Calculated properties

unsupported 4-cation-layer ZrO$_{2}$ (110) slab cleaved from the tetragonal P42/nmc phase, hkl for a 3.6 × 3.6 × 5.2 Å cell, adsorbate-free, in-plane cell optimized, symmetry enforced, areas quoted as cleaved; HSE06 on r²SCAN+rVV10 geometries (remark: not checked against measurements; keeps its phase only while its symmetry is held); surface energy per unit area (mean of both faces): 1.91 J/m2; E − E(bulk monoclinic P21/c): 884.7 meV per cation; magnitude of the vacuum-level step across the film: 0.00 eV
Sb_Sn in free-standing puckered monolayer SnS; DFT-HSE06 (remark: a lower bound, as the guest's own compounds aren't counted; not checked against measurements); E$_{form}$ (neutral, Sn-rich, solid Sb reservoir): 1.42 eV; E$_{form}$ (neutral, S-rich, solid Sb reservoir): 0.60 eV
Si3Ge (P-4m2) with Bi on 12.5% of the Ge sites (1.5×10²¹ cm⁻³), ordered alloy, periodic array of neutral dopants, at the undoped r2SCAN lattice, no spin-orbit coupling; DFT-r2SCAN (remark: the same calculation in HSE06 missed its lab check); theoretical E$_{g}$(doped) − E$_{g}$(undoped), taken between host-like band edges: -0.319 eV
hydroxylated bixbyite In$_{2}$O$_{3}$(111) with 3.4 bridging OH/nm², reaction OH* + MeSO3H → O3SMe* + H2O (surface group's replacement), 1.78 nm² simulation cell; transition-state theory on rev-vdW-DF2//r²SCAN+rVV10 (remark: not checked against measurements; a barrierless path may exist; a higher saddle may lie on the way; a lower path may exist; the product isn't quite the equation's; the products lie above the transition state; the saddle covers only a later part of the step); lg(k/s⁻¹), path start → TS, at 100 °C: 11.5; lg(k/s⁻¹), path start → TS, at 200 °C: 11.8; lg(k/s⁻¹), path start → TS, at 300 °C: 12.0; lg(k/s⁻¹), path start → TS, at 400 °C: 12.1
threefold-coordinated Si atom bonded to two Si and one O, close to the interface of HfO$_{2}$/SiO$_{2}$ on Si(001), 0.6 Å into the Si from interface 1, the upper (001) face of Si against SiO2, total charge +1, reaction: Si-H + H on an anion → bare Si + H2; DFT-HSE06 (remark: one path at one site in one model; this method missed its lab check); forward barrier height: 0.29 eV; reverse barrier: 0.19 eV; energy difference between final and initial states, E$_{f}$ − E$_{i}$: 0.10 eV
α-quartz germanium oxide (P3$_{1}$21), B$_\text{i}$; DFT-HSE06; nearest-neighbour B–O distance, charge state +3: 1.34 Å; nearest-neighbour B–O distance, charge state +1: 1.34 Å; nearest-neighbour B–O distance, charge state -1: 1.32 Å
As diffusion in fcc Cu (bulk); DFT-r2SCAN (remark: this method missed its lab check); diffusion activation energy Q, including any defect formation: 1.64 eV
orthorhombic CaPdIn (Pnma), r²SCAN meta-GGA geometry, axes labelled c, a, b from longest to shortest; LAK + Boltzmann transport with a constant mean free path (remark: the same calculation in r2SCAN missed its lab check; a component's sign depends on the scattering that is assumed; so anisotropic that a polycrystal's value can lie far from the mean); ordinary Hall coefficient R$_{0}$ at 295 K in a weak field parallel to a (negative for electron-like carriers): 3.41 ×10⁻¹⁰ m³/C; ordinary R$_{H}$ (B ∥ b, B → 0, 295 K): 0.133 ×10⁻¹⁰ m³/C; ordinary weak-field Hall coefficient at 295 K with the field along the c axis (negative for electron-like carriers): 2.54 ×10⁻¹⁰ m³/C; ordinary Hall effect (OHE) coefficient averaged over orientations at 295 K (weak field, negative for electrons): 2.03 ×10⁻¹⁰ m³/C
Ni5Sb2 (C2/m), r2SCAN structure, axes b < c < a; DFT-r2SCAN; average Fermi velocity: 3.78 ×10⁵ m/s
gas-phase bond fission of CF$_{3}$I yielding CF$_{2}$I + F; B2GP-PLYP-D3(BJ)//ωB97X-D3(BJ) (remark: not checked against measurements); energy required to break the bond at T = 0 K: 5.01 eV
loss of H⁻ from SbH$_{2}$Br on gas-phase electron attachment to leave neutral SbHBr; r²SCAN-D4//ωB97X-D3(BJ) (remark: not checked against measurements); thermochemical onset at 0 K: 1.92 eV
O-deficient orthorhombic Pca2_1 Hf$_{0.25}$Zr$_{0.75}$O$_{2}$ with uncompensated vacancies on 6.25% of the O sites, zero stress, one Zr$_{24}$Hf$_{8}$O$_{60}$ special quasirandom structure (SQS); r²SCAN+rVV10 (remark: not checked against measurements); theoretical bandgap energy (counting any defect levels): 1.11 eV
gas-phase reaction Hf(iBu)4 → HfH(iBu)3 + Me2C=CH2; PBE0-D3(BJ) (remark: not checked against measurements; the saddle lies below the separated products); one-step enthalpy of the transition state relative to the reactants at 298 K: 100.8 kJ mol⁻¹; single-step entropy of the transition state relative to the reactants at 298 K and 1 bar: -16 J/(mol K)
gas-phase protolysis WH2Cp2 + CH3OH → WH(CH3O)Cp2 + H2; transition-state theory with Eckart tunneling on ωB97M-V//ωB97X-D3(BJ) (remark: this method missed its lab check on rates); high-pressure-limit log₁₀(reaction efficiency per collision) at 100 °C: -36.3; high-pressure-limit log₁₀(reaction efficiency per collision) at 200 °C: -29.8; high-pressure-limit log₁₀(reaction efficiency per collision) at 300 °C: -25.4; high-pressure-limit log₁₀(reaction efficiency per collision) at 400 °C: -22.3
zinc-blende SiGe (F-43m), interstitial F next to interstitial H, an ordered alloy, charge 0, C3v symmetry, local vibrational mode: the 2nd highest of 5, mainly a stretch of Si-F; DFT-r2SCAN; Δω$_{harm}$ (²⁸Si→³⁰Si, one Si at 1.70 Å from defect F): -7.8 cm^-1
zinc blende Al0.83Sc0.17N with Y on 16.7% of the cation sites, stress-free, one quasi-random Al32Sc8Y8N48 cell; r²SCAN+rVV10; unit-cell volume per cation site: 24.22 Å³